First-principles data

formula & symmetry & functional & calculated least direct gap [eV] & calculated band gap with spin-orbit coupling [eV] \\
\hline
Ba2CdBi2 & Ibam & r2SCAN+rVV10 & 0.56 & 0.00 \\